Simulation summary

InBrF2 [Imma] | G0W0@r²SCAN (with r²SCAN's spin-orbit coupling added) | calculated direct QP gap (G₀W₀+SOC) 3.12 eV | calculated offset of the smallest direct gap above the band gap in G0W0 with SOC 0.02 eV
ZnBeTe2 [I-42d] | hybrid DFT (HSE06) | calculated energy band gap 2.8 eV
Sr3PbO4 [R3m] | HSEsol | volume 17 Å^3/atom
Cu3Sn2Si3P6 [I-43m] | r²SCAN+rVV10 | volumetric mass density 4.66 g/cm³ | energy above the convex hull of competing phases 61 meV per atom | E_coh per atom 4.08 eV atom⁻¹